Simulation summary

Q: What does LAK on r2SCAN geometries give for a Zn atom (bonded to 4 O; 3.16 Å from the defect) at interstitial H (charge -1; as a hydroxyl; nearest metals Zn at 2.4 Å, Zn at 2.5 Å, Ga at 2.5 Å, Zn at 2.9 Å and Zn at 3.1 Å) in amorphous phase of InGaZnO<sub>4</sub> (270 K/ps quench) (remark: such values missed their lab check; a learned potential made the glass; metals trap two of the electrons, and in HSE06 such forms are almost never as stable as charge +1)?
A: The nuclear quadrupole coupling constant C_Q of ⁶⁷Zn is 13.4 MHz.